Relaxed structures from a DFT study of HBr adsorbed on bare RuO2(110)

They can include metastable forms and reference structures, such as a clean host or a free molecule. Learned potentials proposed many of the starting structures, and made any amorphous part.

A slab (BrHO72Ru36, net moment 9.4 μB), relaxed in r2SCAN+rVV10 with the first 36 atoms held:
110
Lattice="11.253 0 0 -4.1649 10.4539 0 0 0 26" pbc="T T F"
O 0 0 5
O 8.683 1.742 5
O 6.114 3.484 5
O 3.544 5.227 5
O 0.975 6.969 5
O -1.594 8.711 5
O 2.367 0.725 6.229
Ru 4.341 0.871 6.229
Ru 9.967 0.871 6.229
O 6.316 1.017 6.229
O -0.202 2.467 6.229
Ru 1.772 2.613 6.229
Ru 7.398 2.613 6.229
O 3.747 2.759 6.229
O 8.481 4.21 6.229
Ru -0.797 4.356 6.229
Ru 4.829 4.356 6.229
O 1.177 4.501 6.229
O 5.911 5.952 6.229
Ru 2.26 6.098 6.229
Ru 7.886 6.098 6.229
O -1.392 6.244 6.229
O 3.342 7.694 6.229
Ru -0.31 7.84 6.229
Ru 5.316 7.84 6.229
O 7.29 7.986 6.229
O 0.773 9.436 6.229
Ru -2.879 9.582 6.229
Ru 2.747 9.582 6.229
O 4.721 9.728 6.229
O 0 0 7.457
O 8.683 1.742 7.457
O 6.114 3.484 7.457
O 3.544 5.227 7.457
O 0.975 6.969 7.457
O -1.594 8.711 7.457
O 4.344 0.872 8.1
O 1.768 2.613 8.104
O -0.8 4.352 8.104
O 7.888 6.094 8.104
O 5.317 7.843 8.1
O 2.75 9.586 8.101
Ru 5.629 0.003 9.327
Ru 3.057 1.743 9.321
Ru 0.472 3.492 9.341
Ru -2.069 5.215 9.341
Ru 6.602 6.97 9.321
Ru 4.034 8.714 9.327
O 1.979 0.144 9.377
O 6.706 1.599 9.385
Ru 8.683 1.741 9.427
O -0.596 1.888 9.388
O 4.137 3.341 9.376
Ru 6.111 3.488 9.413
O 8.089 3.63 9.388
O 1.565 5.082 9.373
Ru 3.54 5.23 9.412
O 5.515 5.376 9.377
O -0.997 6.819 9.373
Ru 0.976 6.97 9.412
O 2.95 7.119 9.373
O 7.688 8.564 9.376
Ru -1.59 8.709 9.412
O 0.383 8.859 9.373
O 5.117 10.306 9.385
Ru -4.161 10.452 9.413
O 4.343 0.873 10.569
O 1.772 2.614 10.554
O -0.794 4.36 10.607
O 7.886 6.098 10.554
O 5.318 7.842 10.569
O 2.748 9.585 10.569
O 8.673 1.727 11.345
O 6.088 3.502 11.345
O 3.528 5.239 11.335
O 0.977 6.972 11.335
O -1.578 8.701 11.335
O -4.139 10.436 11.345
Ru 4.344 0.874 12.422
Ru 1.767 2.61 12.402
Ru 7.885 6.092 12.402
Ru 5.318 7.843 12.422
Ru 2.749 9.586 12.42
O -0.19 2.453 12.545
O 8.464 4.216 12.545
O 2.387 0.741 12.613
Ru 10.002 0.851 12.595
O 6.312 1.011 12.608
Ru 7.368 2.638 12.595
O 3.721 2.745 12.617
Ru -0.803 4.348 12.56
O 1.173 4.473 12.59
O 5.919 5.976 12.613
O -1.418 6.23 12.59
O 3.354 7.721 12.628
O 7.287 7.957 12.618
O 0.793 9.458 12.628
O 4.718 9.722 12.608
Ru 4.801 4.373 12.675
Ru 2.249 6.095 12.666
Ru -0.309 7.829 12.666
Ru -2.853 9.563 12.675
O 6.07 3.514 13.747
O -4.12 10.424 13.747
O 3.527 5.249 13.798
O 0.972 6.965 13.786
O -1.568 8.703 13.798
O 8.682 1.74 13.88
H 9.083 2.331 14.546
Br -0.852 4.274 15.031

A slab (BrHO72Ru36, net moment 9.4 μB), relaxed in r2SCAN+rVV10 with the first 36 atoms held:
110
Lattice="11.253 0 0 -4.1649 10.4539 0 0 0 26" pbc="T T F"
O 0 0 5
O 8.683 1.742 5
O 6.114 3.484 5
O 3.544 5.227 5
O 0.975 6.969 5
O -1.594 8.711 5
O 2.367 0.725 6.229
Ru 4.341 0.871 6.229
Ru 9.967 0.871 6.229
O 6.316 1.017 6.229
O -0.202 2.467 6.229
Ru 1.772 2.613 6.229
Ru 7.398 2.613 6.229
O 3.747 2.759 6.229
O 8.481 4.21 6.229
Ru -0.797 4.356 6.229
Ru 4.829 4.356 6.229
O 1.177 4.501 6.229
O 5.911 5.952 6.229
Ru 2.26 6.098 6.229
Ru 7.886 6.098 6.229
O -1.392 6.244 6.229
O 3.342 7.694 6.229
Ru -0.31 7.84 6.229
Ru 5.316 7.84 6.229
O 7.29 7.986 6.229
O 0.773 9.436 6.229
Ru -2.879 9.582 6.229
Ru 2.747 9.582 6.229
O 4.721 9.728 6.229
O 0 0 7.457
O 8.683 1.742 7.457
O 6.114 3.484 7.457
O 3.544 5.227 7.457
O 0.975 6.969 7.457
O -1.594 8.711 7.457
O 4.344 0.874 8.101
O 1.774 2.614 8.1
O -0.802 4.355 8.104
O 7.883 6.094 8.104
O 5.317 7.835 8.104
O 2.747 9.585 8.1
Ru 5.628 0.002 9.327
Ru 3.058 1.744 9.327
Ru 0.487 3.485 9.321
Ru 9.155 5.234 9.341
Ru 6.614 6.957 9.341
Ru 4.032 8.711 9.321
O 1.978 0.147 9.373
O 6.712 1.594 9.384
Ru 8.687 1.74 9.413
O -0.591 1.885 9.378
O 4.136 3.34 9.384
Ru 6.113 3.483 9.427
O 8.087 3.63 9.389
O 1.566 5.083 9.376
Ru 3.541 5.229 9.413
O 5.519 5.371 9.389
O -1.005 6.823 9.373
Ru 0.97 6.971 9.412
O 2.945 7.117 9.378
O 7.686 8.56 9.373
Ru -1.595 8.712 9.412
O 0.379 8.861 9.374
O 5.117 10.305 9.376
Ru -4.161 10.45 9.412
O 4.343 0.872 10.569
O 1.773 2.615 10.569
O -0.798 4.355 10.554
O 7.888 6.101 10.607
O 5.316 7.84 10.554
O 2.748 9.584 10.569
O 8.708 1.723 11.345
O 6.103 3.468 11.345
O 3.517 5.242 11.345
O 0.957 6.979 11.335
O -1.594 8.712 11.335
O -4.149 10.441 11.334
Ru 4.343 0.872 12.419
Ru 1.773 2.614 12.422
Ru -0.804 4.35 12.402
Ru 5.314 7.832 12.402
Ru 2.747 9.583 12.422
O 8.492 4.194 12.545
O 5.893 5.956 12.545
O 2.387 0.745 12.627
O 6.311 1.008 12.608
O -0.184 2.481 12.612
Ru 7.431 2.591 12.595
O 3.74 2.751 12.608
Ru 4.797 4.378 12.595
O 1.15 4.486 12.618
Ru 7.879 6.088 12.56
O -1.398 6.213 12.591
O 3.348 7.716 12.612
O 7.264 7.97 12.591
O 0.784 9.461 12.627
O 4.717 9.697 12.618
Ru 9.994 0.85 12.675
Ru 2.23 6.114 12.675
Ru -0.322 7.835 12.667
Ru -2.88 9.57 12.667
O 8.726 1.71 13.747
O 3.499 5.254 13.747
O 0.956 6.989 13.798
O -1.599 8.706 13.786
O -4.139 10.444 13.798
O 6.111 3.479 13.88
H 6.513 4.072 14.545
Br 7.827 6.011 15.031

A slab (BrHO72Ru36, net moment 9.4 μB), relaxed in r2SCAN+rVV10 with the first 36 atoms held:
110
Lattice="11.253 0 0 -4.1649 10.4539 0 0 0 26" pbc="T T F"
O 0 0 5
O 8.683 1.742 5
O 6.114 3.484 5
O 3.544 5.227 5
O 0.975 6.969 5
O -1.594 8.711 5
O 2.367 0.725 6.229
Ru 4.341 0.871 6.229
Ru 9.967 0.871 6.229
O 6.316 1.017 6.229
O -0.202 2.467 6.229
Ru 1.772 2.613 6.229
Ru 7.398 2.613 6.229
O 3.747 2.759 6.229
O 8.481 4.21 6.229
Ru -0.797 4.356 6.229
Ru 4.829 4.356 6.229
O 1.177 4.501 6.229
O 5.911 5.952 6.229
Ru 2.26 6.098 6.229
Ru 7.886 6.098 6.229
O -1.392 6.244 6.229
O 3.342 7.694 6.229
Ru -0.31 7.84 6.229
Ru 5.316 7.84 6.229
O 7.29 7.986 6.229
O 0.773 9.436 6.229
Ru -2.879 9.582 6.229
Ru 2.747 9.582 6.229
O 4.721 9.728 6.229
O 0 0 7.457
O 8.683 1.742 7.457
O 6.114 3.484 7.457
O 3.544 5.227 7.457
O 0.975 6.969 7.457
O -1.594 8.711 7.457
O 4.345 0.875 8.104
O 1.777 2.614 8.104
O -0.799 4.355 8.1
O 7.884 6.095 8.101
O 5.316 7.838 8.1
O 2.746 9.587 8.104
Ru 5.614 0.012 9.341
Ru 3.073 1.735 9.341
Ru 0.488 3.484 9.321
Ru 9.17 5.224 9.327
Ru 6.6 6.967 9.327
Ru 4.031 8.712 9.321
O 1.98 0.145 9.373
O 6.709 1.598 9.389
Ru 8.687 1.74 9.413
O -0.591 1.886 9.376
O 4.141 3.339 9.389
Ru 6.115 3.486 9.427
O 8.092 3.629 9.384
O 1.566 5.084 9.378
Ru 3.541 5.229 9.413
O 5.516 5.375 9.384
O -1.003 6.822 9.373
Ru 0.971 6.973 9.412
O 2.946 7.118 9.376
O 7.684 8.562 9.373
Ru -1.595 8.711 9.412
O 0.377 8.862 9.373
O 5.118 10.305 9.378
Ru -4.16 10.451 9.412
O 4.34 0.868 10.607
O 1.773 2.614 10.554
O -0.798 4.354 10.569
O 7.885 6.097 10.569
O 5.316 7.839 10.569
O 2.747 9.583 10.554
O 8.711 1.726 11.345
O 6.125 3.501 11.345
O 3.52 5.246 11.345
O 0.959 6.981 11.335
O -1.596 8.71 11.335
O -4.147 10.444 11.334
Ru 1.78 2.619 12.402
Ru -0.797 4.355 12.422
Ru 7.885 6.097 12.42
Ru 5.316 7.84 12.422
Ru 2.75 9.591 12.402
O 6.335 1.013 12.545
O 3.736 2.776 12.545
O 2.373 0.756 12.591
Ru 4.349 0.881 12.56
O -0.175 2.483 12.617
Ru 7.432 2.591 12.595
O 8.488 4.218 12.607
Ru 4.797 4.378 12.595
O 1.159 4.488 12.613
O 5.917 5.961 12.607
O -1.411 6.224 12.628
O 3.347 7.726 12.617
O 7.28 7.961 12.628
O 0.799 9.453 12.591
O 4.716 9.707 12.613
Ru 9.998 0.856 12.675
Ru 2.234 6.12 12.675
Ru -0.31 7.853 12.666
Ru -2.868 9.588 12.666
O 8.73 1.715 13.747
O 3.503 5.26 13.747
O 0.949 6.98 13.798
O -1.591 8.717 13.786
O -4.145 10.434 13.798
O 6.118 3.49 13.88
H 5.717 2.898 14.546
Br 4.4 0.956 15.03

A slab (BrHO72Ru36, net moment 9.4 μB), relaxed in r2SCAN+rVV10 with the first 36 atoms held:
110
Lattice="11.253 0 0 -4.1649 10.4539 0 0 0 26" pbc="T T F"
O 0 0 5
O 8.683 1.742 5
O 6.114 3.484 5
O 3.544 5.227 5
O 0.975 6.969 5
O -1.594 8.711 5
O 2.367 0.725 6.229
Ru 4.341 0.871 6.229
Ru 9.967 0.871 6.229
O 6.316 1.017 6.229
O -0.202 2.467 6.229
Ru 1.772 2.613 6.229
Ru 7.398 2.613 6.229
O 3.747 2.759 6.229
O 8.481 4.21 6.229
Ru -0.797 4.356 6.229
Ru 4.829 4.356 6.229
O 1.177 4.501 6.229
O 5.911 5.952 6.229
Ru 2.26 6.098 6.229
Ru 7.886 6.098 6.229
O -1.392 6.244 6.229
O 3.342 7.694 6.229
Ru -0.31 7.84 6.229
Ru 5.316 7.84 6.229
O 7.29 7.986 6.229
O 0.773 9.436 6.229
Ru -2.879 9.582 6.229
Ru 2.747 9.582 6.229
O 4.721 9.728 6.229
O 0 0 7.457
O 8.683 1.742 7.457
O 6.114 3.484 7.457
O 3.544 5.227 7.457
O 0.975 6.969 7.457
O -1.594 8.711 7.457
O 4.34 0.868 8.101
O 1.773 2.611 8.1
O -0.798 4.361 8.104
O 7.889 6.103 8.104
O 5.321 7.841 8.104
O 2.745 9.582 8.1
Ru 3.056 1.741 9.327
Ru 0.487 3.485 9.321
Ru 9.159 5.24 9.341
Ru 6.618 6.963 9.341
Ru 4.032 8.712 9.321
Ru 1.461 10.452 9.327
Ru 11.25 0.003 9.413
O 1.972 0.148 9.384
O 6.706 1.596 9.374
Ru 8.68 1.746 9.412
O -0.598 1.891 9.375
O 4.14 3.336 9.374
Ru 6.114 3.485 9.412
O 8.086 3.636 9.373
O 1.574 5.079 9.378
Ru 3.55 5.225 9.412
O 5.525 5.373 9.373
O -0.999 6.825 9.389
Ru 0.978 6.967 9.413
O 2.953 7.113 9.376
O 7.685 8.567 9.389
Ru -1.593 8.713 9.427
O 0.383 8.856 9.384
O 5.111 10.311 9.378
O 4.342 0.871 10.569
O 1.772 2.613 10.569
O -0.797 4.357 10.555
O 7.884 6.095 10.607
O 5.317 7.841 10.555
O 2.747 9.582 10.569
O 11.23 0.021 11.345
O 8.669 1.756 11.335
O 6.114 3.485 11.335
O 3.563 5.218 11.335
O 1.003 6.955 11.345
O -1.583 8.729 11.345
Ru 4.342 0.871 12.419
Ru 1.773 2.614 12.421
Ru -0.793 4.366 12.402
Ru 5.325 7.848 12.402
Ru 2.747 9.583 12.421
O -1.372 6.242 12.544
O 7.282 8.004 12.544
O 2.374 0.735 12.607
O 6.299 0.999 12.628
O -0.196 2.5 12.618
O 3.737 2.736 12.628
O 8.509 4.228 12.592
O 1.173 4.481 12.613
O 5.918 5.985 12.592
Ru 7.894 6.109 12.56
O 3.37 7.712 12.618
Ru -0.277 7.82 12.595
O 0.78 9.446 12.607
Ru -2.911 9.606 12.595
O 4.704 9.716 12.613
Ru 9.944 0.894 12.675
Ru 7.401 2.628 12.667
Ru 4.842 4.362 12.667
Ru 2.29 6.084 12.675
O 11.213 0.033 13.746
O 1.021 6.944 13.746
O 8.66 1.754 13.798
O 6.12 3.493 13.787
O 3.564 5.209 13.798
O -1.59 8.718 13.88
H -1.992 8.126 14.546
Br 7.951 6.192 15.03

A slab (BrHO72Ru36, net moment 3 μB), relaxed in rev-vdW-DF2 with the first 36 atoms held:
110
Lattice="11.316 0 0 -4.1882 10.5124 0 0 0 26.1456" pbc="T T F"
O 0 0 5.028
O 8.732 1.752 5.028
O 6.148 3.503 5.028
O 3.564 5.256 5.028
O 0.981 7.008 5.028
O -1.603 8.76 5.028
O 2.38 0.729 6.264
Ru 4.365 0.876 6.264
Ru 10.023 0.876 6.264
O 6.351 1.023 6.264
O -0.203 2.481 6.264
Ru 1.782 2.628 6.264
Ru 7.439 2.628 6.264
O 3.768 2.775 6.264
O 8.528 4.234 6.264
Ru -0.802 4.38 6.264
Ru 4.856 4.38 6.264
O 1.184 4.526 6.264
O 5.944 5.985 6.264
Ru 2.273 6.132 6.264
Ru 7.93 6.132 6.264
O -1.4 6.279 6.264
O 3.361 7.737 6.264
Ru -0.312 7.884 6.264
Ru 5.346 7.884 6.264
O 7.331 8.031 6.264
O 0.777 9.489 6.264
Ru -2.895 9.636 6.264
Ru 2.762 9.636 6.264
O 4.747 9.783 6.264
O 0 0 7.499
O 8.732 1.752 7.499
O 6.148 3.503 7.499
O 3.564 5.256 7.499
O 0.981 7.008 7.499
O -1.603 8.76 7.499
O 4.365 0.874 8.159
O 1.783 2.629 8.158
O -0.803 4.381 8.162
O 7.932 6.135 8.162
O 5.347 7.883 8.162
O 2.763 9.637 8.158
Ru 5.659 -0.001 9.376
O 1.982 0.14 9.43
O 6.75 1.613 9.429
Ru 3.074 1.752 9.376
Ru 8.731 1.753 9.448
O -0.602 1.891 9.427
O 4.169 3.364 9.429
Ru 0.49 3.504 9.372
O 8.126 3.646 9.427
O 1.584 5.117 9.43
Ru 3.566 5.255 9.448
Ru 9.21 5.266 9.385
O 5.548 5.394 9.426
O -1.002 6.87 9.432
Ru 6.652 7 9.385
O 2.96 7.148 9.427
O 7.734 8.62 9.432
Ru 4.054 8.76 9.372
O 0.377 8.9 9.43
O 5.148 10.373 9.43
Ru 0.001 -0.001 9.458
Ru 6.148 3.504 9.46
Ru 0.98 7.009 9.458
Ru -1.603 8.761 9.452
O 4.368 0.878 10.604
O 1.781 2.623 10.607
O -0.803 4.385 10.592
O 7.927 6.127 10.635
O 5.351 7.884 10.592
O 2.758 9.633 10.607
O 11.303 0.018 11.397
O 8.725 1.76 11.378
O 6.15 3.506 11.386
O 3.575 5.252 11.378
O 1.002 7.002 11.397
O -1.598 8.768 11.388
Ru 4.369 0.88 12.478
Ru 1.784 2.625 12.487
Ru -0.801 4.391 12.466
Ru 5.357 7.889 12.466
Ru 2.76 9.636 12.487
O 2.402 0.742 12.627
O 6.34 0.998 12.634
O -0.191 2.517 12.633
O 3.75 2.754 12.634
O 8.562 4.252 12.613
O 1.17 4.501 12.627
O 5.95 6.022 12.613
Ru 7.934 6.137 12.604
O -1.401 6.268 12.582
O 3.389 7.761 12.633
O 7.323 8.026 12.582
O 0.781 9.514 12.626
O 4.73 9.76 12.627
Ru 10.003 0.895 12.698
Ru 7.462 2.629 12.696
Ru 4.849 4.401 12.696
Ru 2.298 6.119 12.699
Ru -0.304 7.877 12.664
Ru -2.905 9.641 12.664
O -0.001 0.018 13.729
O 6.15 3.507 13.727
O 0.998 7.013 13.729
O 8.724 1.739 13.841
O 3.556 5.243 13.841
O -1.596 8.772 14.007
H -2.036 8.123 14.612
Br 7.977 6.201 15.092

A slab (BrHO72Ru36, net moment 6.9 μB), relaxed in vdW-DF2 with the first 36 atoms held:
110
Lattice="11.6063 0 0 -4.2956 10.7821 0 0 0 26.8164" pbc="T T F"
O 0 0 5.157
O 8.956 1.797 5.157
O 6.306 3.593 5.157
O 3.655 5.391 5.157
O 1.006 7.188 5.157
O -1.644 8.985 5.157
O 2.441 0.748 6.425
Ru 4.477 0.898 6.425
Ru 10.28 0.898 6.425
O 6.514 1.049 6.425
O -0.208 2.545 6.425
Ru 1.828 2.695 6.425
Ru 7.63 2.695 6.425
O 3.865 2.846 6.425
O 8.747 4.342 6.425
Ru -0.822 4.493 6.425
Ru 4.981 4.493 6.425
O 1.214 4.642 6.425
O 6.097 6.139 6.425
Ru 2.331 6.29 6.425
Ru 8.134 6.29 6.425
O -1.436 6.44 6.425
O 3.447 7.936 6.425
Ru -0.32 8.086 6.425
Ru 5.483 8.086 6.425
O 7.519 8.237 6.425
O 0.797 9.732 6.425
Ru -2.969 9.883 6.425
Ru 2.833 9.883 6.425
O 4.869 10.034 6.425
O 0 0 7.691
O 8.956 1.797 7.691
O 6.306 3.593 7.691
O 3.655 5.391 7.691
O 1.006 7.188 7.691
O -1.644 8.985 7.691
O 4.476 0.895 8.369
O 1.827 2.693 8.368
O -0.823 4.494 8.372
O 8.135 6.291 8.374
O 5.485 8.086 8.372
O 2.832 9.882 8.368
Ru 3.151 1.795 9.622
Ru 0.501 3.594 9.616
Ru 9.444 5.402 9.635
Ru 6.824 7.178 9.635
Ru 4.159 8.983 9.616
Ru 1.507 10.779 9.622
Ru 11.604 0 9.696
O 2.033 0.145 9.677
O 6.921 1.649 9.669
Ru 8.954 1.798 9.696
O -0.619 1.943 9.668
O 4.272 3.445 9.669
Ru 6.305 3.592 9.697
O 8.336 3.742 9.671
O 1.623 5.242 9.669
Ru 3.657 5.389 9.696
O 5.692 5.535 9.671
O -1.031 7.043 9.679
Ru 1.007 7.185 9.697
O 3.04 7.332 9.668
O 7.931 8.837 9.679
Ru -1.645 8.985 9.708
O 0.388 9.129 9.678
O 5.275 10.636 9.668
O 4.478 0.897 10.887
O 1.826 2.692 10.889
O -0.825 4.496 10.875
O 8.133 6.288 10.921
O 5.488 8.085 10.875
O 2.831 9.88 10.889
O 11.582 0.014 11.677
O 8.95 1.798 11.671
O 6.304 3.591 11.672
O 3.66 5.385 11.671
O 1.028 7.17 11.678
O -1.642 8.99 11.693
Ru 4.474 0.892 12.803
Ru 1.826 2.689 12.812
Ru -0.825 4.498 12.79
Ru 5.49 8.085 12.79
Ru 2.829 9.879 12.812
O -1.429 6.428 12.926
O 7.506 8.239 12.926
O 2.45 0.754 12.953
Ru 10.262 0.908 13.039
O 6.493 1.018 12.975
O -0.197 2.577 12.97
Ru 7.634 2.702 13.026
O 3.844 2.815 12.975
O 8.777 4.358 12.951
Ru 4.986 4.497 13.026
O 1.193 4.612 12.971
O 6.101 6.172 12.951
Ru 2.347 6.275 13.039
Ru 8.137 6.294 12.95
O 3.473 7.958 12.97
Ru -0.293 8.062 12.984
O 0.8 9.743 12.953
Ru -3.003 9.899 12.984
O 4.849 10.003 12.971
O 11.591 0.027 14.114
O 6.306 3.593 14.13
O 1.036 7.183 14.114
O 8.945 1.787 14.161
O 3.651 5.376 14.161
O -1.628 9.01 14.327
H -2.027 8.421 15.002
Br 8.169 6.341 15.498

A slab (BrHO72Ru36, net moment 6 μB), relaxed in RPBE with the first 36 atoms held:
110
Lattice="11.4398 0 0 -4.234 10.6274 0 0 0 26.4316" pbc="T T F"
O 0 0 5.083
O 8.827 1.771 5.083
O 6.216 3.542 5.083
O 3.603 5.314 5.083
O 0.991 7.085 5.083
O -1.621 8.856 5.083
O 2.406 0.737 6.332
Ru 4.413 0.885 6.332
Ru 10.133 0.885 6.332
O 6.421 1.034 6.332
O -0.205 2.508 6.332
Ru 1.801 2.656 6.332
Ru 7.521 2.656 6.332
O 3.809 2.805 6.332
O 8.622 4.28 6.332
Ru -0.81 4.428 6.332
Ru 4.909 4.428 6.332
O 1.196 4.576 6.332
O 6.009 6.051 6.332
Ru 2.297 6.199 6.332
Ru 8.017 6.199 6.332
O -1.415 6.348 6.332
O 3.398 7.822 6.332
Ru -0.315 7.97 6.332
Ru 5.404 7.97 6.332
O 7.411 8.119 6.332
O 0.786 9.593 6.332
Ru -2.927 9.741 6.332
Ru 2.793 9.741 6.332
O 4.799 9.889 6.332
O 0 0 7.581
O 8.827 1.771 7.581
O 6.216 3.542 7.581
O 3.603 5.314 7.581
O 0.991 7.085 7.581
O -1.621 8.856 7.581
O 4.413 0.884 8.247
O 1.801 2.657 8.246
O 2.793 9.741 8.246
O -0.813 4.43 8.251
O 8.018 6.201 8.253
O 5.407 7.969 8.251
O 2.002 0.14 9.539
O 6.826 1.631 9.535
Ru 3.106 1.771 9.48
O -0.61 1.911 9.533
O 4.214 3.401 9.535
Ru 0.494 3.543 9.475
O 8.215 3.685 9.537
O 1.601 5.173 9.535
Ru 9.307 5.325 9.496
O 5.608 5.452 9.536
O -1.014 6.946 9.542
Ru 6.727 7.074 9.496
O 2.992 7.225 9.533
O 7.82 8.714 9.542
Ru 4.1 8.855 9.475
O 0.381 8.996 9.539
O 5.205 10.487 9.535
Ru 1.487 10.626 9.48
Ru 0.001 -0.001 9.565
Ru 8.827 1.772 9.561
Ru 6.215 3.542 9.566
Ru 3.604 5.313 9.561
Ru 0.991 7.085 9.566
Ru -1.621 8.857 9.567
O 4.415 0.886 10.725
O 1.8 2.653 10.729
O -0.814 4.432 10.717
O 5.41 7.969 10.717
O 2.79 9.739 10.729
O 8.015 6.196 10.767
O 11.422 0.015 11.524
O 8.828 1.773 11.512
O 6.216 3.542 11.515
O 3.606 5.314 11.512
O 1.012 7.073 11.525
O -1.618 8.861 11.524
Ru 4.413 0.884 12.611
Ru 1.802 2.652 12.622
Ru -0.814 4.436 12.603
Ru 5.414 7.97 12.603
Ru 2.788 9.74 12.622
O -1.414 6.332 12.748
O 7.398 8.114 12.748
O 2.426 0.75 12.777
O 6.402 1.004 12.789
O -0.19 2.545 12.792
Ru 7.53 2.663 12.846
O 3.788 2.776 12.789
O 8.655 4.3 12.777
Ru 4.912 4.438 12.846
O 1.175 4.543 12.79
O 6.017 6.089 12.778
Ru 8.022 6.206 12.774
O 3.426 7.85 12.792
Ru -0.303 7.957 12.815
O 0.79 9.616 12.776
Ru -2.945 9.748 12.815
O 4.778 9.857 12.79
Ru 10.118 0.896 12.857
Ru 2.313 6.188 12.857
O -0.002 0.022 13.899
O 6.215 3.541 13.915
O 1.013 7.091 13.899
O 8.822 1.757 13.969
O 3.593 5.303 13.969
O -1.606 8.878 14.173
H -2.046 8.229 14.77
Br 8.068 6.274 15.297
